First-principles data

crystal	space group	case	method	remark	result
In2B2N3As	Pmm2	-	LAK	-	average DOS within approximately ±0.2 eV of the Fermi level 0.236 states/eV per atom
white tin (Sn)	-	+0.5% uniaxial strain along [100]	optB88-vdW	-	average DOS within approximately ±0.2 eV of the Fermi level 0.545 states/eV per atom; Fermi-surface average of vF 11.53 10⁵ m/s; strain energy 0.108 meV per atom; applied uniaxial stress (σ > 0 for tension) 0.165 GPa
TiSnS2Te2	P3m1	-	rVV10	-	average DOS within approximately ±0.2 eV of the Fermi level 0.298 states/eV per atom; isotropic shear modulus μ (Hill approximation) 16.55 GPa; polycrystalline Young's modulus (Hill) 42.76 GPa; C11 85.26 GPa; C12 31.13 GPa; C13 16.47 GPa
Cr8N	Fm-3m	-	DFT (PBEsol)	-	average DOS within approximately ±0.2 eV of the Fermi level 1.463 states/eV per atom
HfTeSe	C2/m	at 2 GPa	r2SCAN+D3(BJ)	-	average DOS within approximately ±0.2 eV of the Fermi level 0.074 states/eV per atom
Sr5Al	R32	-	DFT (PBEsol)	doubtful: the average over energy may be far from the value at the Fermi level itself, and can even change the other way	average DOS within approximately ±0.2 eV of the Fermi level 1.275 states/eV per atom
HfNb3Ga2N2	P3m1	-	r2SCAN meta-GGA	-	average DOS within approximately ±0.2 eV of the Fermi level 0.495 states/eV per atom
MoAs2	C2/m	+1.6% biaxial strain in the (001) plane, other dimensions held	DFT-LDA	-	average DOS within approximately ±0.2 eV of the Fermi level 0.413 states/eV per atom
Sc2RuMg	P4/mmm	at 1.5 GPa	MS-B86bl	-	average DOS within approximately ±0.2 eV of the Fermi level 0.494 states/eV per atom; Fermi-surface average of vF 3.576 10⁵ m/s
CdSn2As2	R-3m	-	HSE12s	-	average DOS within approximately ±0.2 eV of the Fermi level 0.249 states/eV per atom
MgYSn2	P4/mmm	+1.5% shear strain between [001] and [110]	HSE06 hybrid DFT	-	average DOS within approximately ±0.2 eV of the Fermi level 0.456 states/eV per atom; Fermi-surface average of vF 6.923 10⁵ m/s; strain energy 0.494 meV per atom; σ_shear 0.320 GPa
PdAl	P213	+2% biaxial strain in the (001) plane	DFT (PBEsol)	-	average DOS within approximately ±0.2 eV of the Fermi level 0.265 states/eV per atom; strain energy 9.394 meV per atom; direction-averaged in-plane stress σip (positive for tension) 5.178 GPa